Calculated properties

thermal ALD of Rh on Rh(211) from Rh(EtCp)(cod), then HCOOH (doses: 10 Pa for 2 s then 100 Pa for 10 s, with 5 s purges, cod: 1,5-cyclooctadiene) was studied in a mean-field microkinetic model on rev-vdW-DF2 (worse than guessing on published processes) (remark: this model missed its lab check; every site acts as a step edge in the model; the precursor already loosens a ligand as it lands; the model has no sink for the precursor's carbon, so any that stays limits growth; self-limited growth), where its net Rh growth per cycle (400 °C) equals 1.2 atoms/nm².